Calculated properties

Q: What does r2SCAN+rVV10 give for Na$_2$BeSnS$_4$ in No. 121?
A: The formation energy from the elements is -0.99 eV atom⁻¹.

Q: What does r²SCAN give for LaRu$_2$As$_2$ in No. 139?
A: The bulk modulus B$_0$ is 110 GPa.

Task: estimate the PBEsol+DMFT at 600 K with a fixed double counting, paramagnetic result for RbCuCl$_3$ in No. 140 (double counting: fixed, kelvin: 600).
Answer: computed paramagnetic-phase band gap from dynamical mean-field theory 0.0 eV, mass renormalisation factor within DMFT 1.2, Sommerfeld constant per formula unit calculated within DMFT 2.7 mJ/(mol K²), max. long-lived local moment m$_z$ (DMFT, PM phase) 0.1 μ_B and largest equal-time local moment ⟨m_z²⟩^(1/2) from dynamical mean-field theory (DMFT) 0.67 μ_B

Q: What does r2SCAN+U give for Ag$_2$CrF$_6$ in No. 12?
A: The Li insertion capacity is 69 mAh/g and the V$_{avg}$ for Li intercalation is 4.72 V.